Simulation summary

When a substitutionally disordered alloy of CuAl0.5Fe0.5S2 [I-42d, #122] is calculated with r2SCAN meta-GGA, the mean nearest neighbour distances (Al–S) is 2.26 Å and the mean nearest neighbour distances (Fe–S) is 2.27 Å.
When a vacancy–C defect pair (V_Al–C_N) in 2H-AlN is calculated with HSE06 hybrid DFT (remark: C_N–v_Al(+5) can rearrange into a lower defect; C_N–v_Al(+5) may not be converged; C_N–v_Al can rearrange into a lower defect), the net spin moment (charge +5) is 1 μB.
We ran r2SCAN meta-GGA on cubic InLaPt4 (110) [F-43m, #216] (terminated by half a plane of Pt, with LaPt2In beneath) and found that its outer atoms move out from slab middle (Pt) is -0.18 Å.
When Cd-site Ag (Ag_Cd) in hexagonal CdSe [P6_3mc, #186] (2b position, (x, y, z) = (1/3, 2/3, 0.25), growth chemical potentials giving the defect its lowest E_form) is calculated with r²SCAN+rVV10 with HSE06 band edges (remark: further charges may be stable), the formation energy with Fermi level at valence band top (charge +2) is 1.65 eV, the formation energy with Fermi level at valence band top (charge +1) is 1.29 eV, the formation energy with Fermi level at valence band top (charge 0) is 0.72 eV and the formation energy with Fermi level at valence band top (charge -1) is 1.44 eV.
When a S–Li defect pair (S_O–Li_Ga) in monoclinic Ga2O3 is calculated with HSE06 hybrid DFT (remark: Li_Ga–S_O(+4) has rearranged away from the named sites), the metastable transition level above valence band (+4/+3) is 3.00 eV and the metastable transition level below conduction band (+4/+3) is 1.18 eV.
We ran r2SCAN meta-GGA on Heusler Ga2LiRh (111) (Ga-terminated, with Rh beneath) and found that its work function is 4.52 eV.
We ran r²SCAN with HSE06 band edges on interstitial Ti in PbTi3O7 [P21/m] (remark: further charges may be stable) and found that its unpaired electrons (charge +4) is 0.00, its unpaired electrons (charge +3) is 1 and its unpaired electrons (charge +2) is 0.00.
When Cl on O's site in BiScO3 [R3c] is calculated with HSE06 hybrid DFT, the transition level above valence band (+1/-1) is 3.54 eV and the transition level below conduction band (+1/-1) is 0.75 eV.
We ran HSE06 hybrid DFT on a Ti–La defect pair (Ti_Hf–La_Hf) in monoclinic HfO4Zr [Pc, #7] (ordered alloy) and found that its net spin moment (charge 0) is 1 μB, its net spin moment (charge -1) is 0 μB, its net spin moment (charge -2) is 1 μB and its net spin moment (charge -3) is 2 μB.
We ran r²SCAN+U on monoclinic Ni2O14P4Si [C2/c, #15] and found that its energy of formation is -2.35 eV per atom.
When migration of the Al interstitial in anatase O2Ti (3+ charge state) is calculated with HSE06 hybrid DFT (remark: this method missed its lab check), the migration barrier (in all three dimensions) is 1.12 eV.
We ran r²SCAN+rVV10 with HSE06 band edges on a Hg vacancy (V_Hg) in orthorhombic CsHgLiS2 [Cmme, #67] and found that its transition level above valence band (+1/0) is 0.59 eV, its transition level below conduction band (+1/0) is 2.90 eV, its transition level above valence band (0/-2) is 1.61 eV and its transition level below conduction band (0/-2) is 1.88 eV.
When the (110) surface of HfTi4N4 [I4/m] (ending in Hf over TiN and, on the other side, ending in TiN over TiN and TiN) is calculated with r2SCAN meta-GGA, the mean surface energy is 2.32 J/m² and the mean tensile surface stress averaged over directions is 2.5 N/m.
When Te-site N (N_Te) in rhombohedral Ge2SeTe [R3m, #160] (at the chemical potential limit most favorable to the defect) is calculated with r²SCAN+rVV10 with HSE06 band edges, the formation energy with Fermi level in mid gap is 1.95 eV.
When a substitutional Ga impurity (Ga_Si) in diamond cubic Si [Fd-3m, #227] is calculated with HSE06 hybrid DFT, the net spin moment (charge -1) is 0 μB.
When hexagonal Al3Hf5N (10-10) [P6_3/mcm, #193] (Al-terminated, with Hf beneath) is calculated with r2SCAN meta-GGA, the tensile surface stress averaged over directions is 3.4 N/m.
We ran r2SCAN meta-GGA on cubic Li23Sr6 (111) [Fm-3m, #225] (Li-terminated, with 3 Li beneath) and found that its work function is 2.82 eV.
We ran r²SCAN with HSE06 band edges on an O vacancy (V_O) in tetragonal HfO4Ti [I-4m2, #119] (atomic position 4e: 0, 0, 0.21) (remark: further charges may be stable; By its imaginary polar vibration the perfect crystal would distort at 0 K, and these numbers are for the undistorted form) and found that its emission width at 300 K (hole capture at charge +1) is 0.67 eV.
We ran r2SCAN meta-GGA on double perovskite CuO6Sr2Te (100) (terminated by 2 O, with Sr2CuTeO2 beneath) and found that its outer atoms move out from slab middle (O) is -0.04 Å.
We ran r2SCAN meta-GGA on orthorhombic GaS6Y3 (010) [Cmc2_1, #36] (terminated by 2 S, with S beneath) and found that its surface energy is 0.93 J/m².
When the (100) surface of MgIn [P4/mmm] (ending in half a plane of Mg over In) is calculated with r2SCAN meta-GGA, the surface energy is 0.65 J/m².
When the (001) surface of TiCu2 [Cmcm] (ending in TiCu2 over TiCu2) is calculated with r2SCAN meta-GGA, the work function is 4.58 eV.
We ran HSE06 hybrid DFT on Al on Ge's site next to Al on Ge's site in α-quartz GeO2 [P3121] (remark: the host may rearrange around Al_Ge–Al_Ge(+1); a lower state of Al_Ge–Al_Ge(+1) may be missing) and found that its net spin moment (charge +1) is 1 μB.
When the (010) surface of BaBOF3 [P21/c] (ending in F over Ba, from the bulk band edges) is calculated with r2SCAN meta-GGA, the electron affinity is -0.09 eV.